Computed values

2H-AlN, substitutional Mg on the Al site next to substitutional Zr on the Al site (Mg_Al–Zr_Al), charge -1, spin 1/2, about Cs symmetry, nucleus: Al with 4 N at 1.83 to 1.90 Å, 3.13 Å from the atom with the most spin, mean of 2 alike | HSE06 (remark: the isotropic part lacks core polarization) | ²⁷Al isotropic hyperfine coupling constant: 6.36 MHz | b(²⁷Al) = (A_∥ − A_iso)/2: 1.05 MHz